Simulation summary

[rVV10] C2INO in P-1, at 2 GPa: calculated smallest direct gap = 1.179 eV